First-principles data

HSE06@PBE predicts that PbZrO3 (Amm2) ((100) plane strained biaxially by +3%, remaining dimensions unchanged) has a computed lowest direct band-gap energy E_dir of 4.090 eV.